| Formula | System | Theory | Remark | Isotropic Si-29 hyperfine coupling of the atom with the most spin (charge state 0) [MHz] |
|---|---|---|---|---|
| substitutional O on the C site with added H near the SiO₂/4H-SiC{0001} interface | 4.2 Å into the 4H-SiC from its (0001) silicon-face interface with SiO₂ (interface 1) | HSE | one site in one model; this method missed its lab check | -441.3 |